Compound, Space group, Case, Theory, Remark, Result
2H-MoSe2, -, substitutional As on the Mo site, DD-RSH-CAM, this charge state isn't settled, nearest-neighbor As-Se distance (charge state -2) 2.52 angstrom; off-center displacement of As (charge state -2) 0.52 angstrom
cristobalite-like GeSe2, I-42d, interstitial As atom, HSE06 hybrid DFT, this charge state isn't settled, nearest-neighbor As-Se distance (charge state 0) 2.37 angstrom; nearest-neighbor As-Se distance (charge state -1) 2.40 angstrom